DFT results

compound & space group & system & theory & remark & result \\
\hline
MgY2Ga2 & P4/mbm & (100) surface, 11.0 Å film & DFT (r2SCAN) & - & average nearest-neighbour interatomic distance 2.819 Å; z_max − z_min of the slab's atomic positions 9.741 Å; minimum atomic pair distance r_min 2.591 Å \\
Ca2AuGa(110) & Fm-3m & 7.6 Å thin film & DFT (r2SCAN) & - & average nearest-neighbour interatomic distance 3.067 Å; z_max − z_min of the slab's atomic positions 5.206 Å; minimum atomic pair distance r_min 2.922 Å \\
zirconium tungstate & P-3m1 & 2D sheet, layer number N = 1 & rVV10 & - & average nearest-neighbour interatomic distance 1.813 Å; thickness excluding van der Waals radii 7.031 Å; unit-cell parameter a 5.978 Å \\
IrAuSn4(101) & P4/mmm & 7.5 Å thin film & DFT (r2SCAN) & - & average nearest-neighbour interatomic distance 2.750 Å; z_max − z_min of the slab's atomic positions 5.765 Å; minimum atomic pair distance r_min 2.679 Å \\
Rb2CaSn2Se4 & C2/m & (010) surface, 8.3 Å film & DFT (r2SCAN) & - & average nearest-neighbour interatomic distance 2.759 Å; z_max − z_min of the slab's atomic positions 7.172 Å; minimum atomic pair distance r_min 2.516 Å \\
V2AgO6 & P-1 & (100) surface, 3.5 Å film & DFT (PBEsol) & - & average nearest-neighbour interatomic distance 1.735 Å; z_max − z_min of the slab's atomic positions 2.315 Å; minimum atomic pair distance r_min 1.663 Å \\
Zr2CoGe & P21/m & (001) surface, 6.9 Å film & DFT (r2SCAN) & - & average nearest-neighbour interatomic distance 2.515 Å; z_max − z_min of the slab's atomic positions 5.306 Å; minimum atomic pair distance r_min 2.435 Å \\
ordered Zr0.5Ti0.5As(11-20) & R3m & 3.7 Å thin film & DFT (r2SCAN) & - & average nearest-neighbour interatomic distance 2.543 Å; z_max − z_min of the slab's atomic positions 2.319 Å; minimum atomic pair distance r_min 2.532 Å \\
Fe5Si(10-10) & P-3m1 & 13.6 Å thin film & DFT (PBEsol) & - & average nearest-neighbour interatomic distance 2.357 Å; z_max − z_min of the slab's atomic positions 12.33 Å; minimum atomic pair distance r_min 2.281 Å \\
Zn2GaNO2(100) & Cmc2_1 & 14.4 Å thin film & hybrid DFT (HSE06) & - & average nearest-neighbour interatomic distance 1.915 Å; z_max − z_min of the slab's atomic positions 12.66 Å; minimum atomic pair distance r_min 1.876 Å \\
HfZrO(11-20) & P3m1 & 6.5 Å thin film & DFT (r2SCAN) & - & average nearest-neighbour interatomic distance 2.148 Å; z_max − z_min of the slab's atomic positions 4.773 Å; minimum atomic pair distance r_min 2.086 Å \\
Ni3Ge & - & (100) surface slab, ca. 9 Å thick, outermost nickel exchanged for ruthenium & DFT (PBEsol) & - & average nearest-neighbour interatomic distance 2.465 Å; thickness excluding van der Waals radii 8.315 Å; distance from a substituted site to the nearest host atom in the film 2.464 Å \\
Sr4Bi2O(100) & I4mm & 9.9 Å thin film & DFT (r2SCAN) & - & average nearest-neighbour interatomic distance 2.823 Å; z_max − z_min of the slab's atomic positions 7.994 Å; minimum atomic pair distance r_min 2.441 Å \\
LaIr2Ga2(100) & P4/nmm & 8.5 Å thin film & DFT (r2SCAN) & - & average nearest-neighbour interatomic distance 2.586 Å; z_max − z_min of the slab's atomic positions 6.849 Å; minimum atomic pair distance r_min 2.447 Å \\
AgSn5Sb4(100) & I4/mmm & 6.0 Å thin film & DFT (r2SCAN) & - & average nearest-neighbour interatomic distance 2.881 Å; z_max − z_min of the slab's atomic positions 3.574 Å; minimum atomic pair distance r_min 2.743 Å \\
HfMoGe(001) & Pnma & 12.4 Å thin film & DFT (r2SCAN) & - & average nearest-neighbour interatomic distance 2.625 Å; z_max − z_min of the slab's atomic positions 10.80 Å; minimum atomic pair distance r_min 2.540 Å \\
Y2PdAs2(11-20) & P6_3mc & 8.5 Å thin film & DFT (PBEsol) & - & average nearest-neighbour interatomic distance 2.664 Å; z_max − z_min of the slab's atomic positions 6.686 Å; minimum atomic pair distance r_min 2.440 Å \\
MnFeAs(110) & F-43m & 3.8 Å thin film & DFT (PBEsol) & doubtful & average nearest-neighbour interatomic distance 2.212 Å; z_max − z_min of the slab's atomic positions 2.123 Å; minimum atomic pair distance r_min 2.158 Å \\
FeGa2Al6(10-10) & P-62m & 18.2 Å thin film & DFT (r2SCAN) & - & average nearest-neighbour interatomic distance 2.514 Å; z_max − z_min of the slab's atomic positions 16.59 Å; minimum atomic pair distance r_min 2.424 Å \\
Pt8Sn & I4/mmm & (110) surface, 11.8 Å film & DFT (r2SCAN) & - & average nearest-neighbour interatomic distance 2.753 Å; z_max − z_min of the slab's atomic positions 9.811 Å; minimum atomic pair distance r_min 2.728 Å \\
CaIr2Sn2(110) & P4/nmm & 8.7 Å thin film & DFT (r2SCAN) & - & average nearest-neighbour interatomic distance 2.684 Å; z_max − z_min of the slab's atomic positions 7.509 Å; minimum atomic pair distance r_min 2.569 Å \\
MnGa12(001) & Im-3 & 11.2 Å thin film & DFT (PBEsol) & - & average nearest-neighbour interatomic distance 2.646 Å; z_max − z_min of the slab's atomic positions 10.13 Å; minimum atomic pair distance r_min 2.596 Å \\
SrCa2Ga & P4/mmm & (110) surface, 5.3 Å film & DFT (r2SCAN) & - & average nearest-neighbour interatomic distance 3.319 Å; z_max − z_min of the slab's atomic positions 3.094 Å; minimum atomic pair distance r_min 3.061 Å \\
RbK2PtO4(100) & I-4m2 & 9.5 Å thin film & DFT (r2SCAN) & - & average nearest-neighbour interatomic distance 2.182 Å; z_max − z_min of the slab's atomic positions 8.510 Å; minimum atomic pair distance r_min 1.838 Å \\